Computed values

MgH4O2I2 in #12 | r²SCAN (remark: without LO-TO splitting) | highest zone-center phonon frequency 3586 cm-1
MnGa4 in #229, P = 4 GPa | GGA-PBEsol | volume 16 Å³/atom
TaNi5Al4 in #123 | HSEsol (remark: without LO-TO splitting) | highest zone-center phonon frequency 350 cm-1
Cu2ZnBr4 in P-42m, at 1.5 GPa | HISS | theoretical band gap 3.5 eV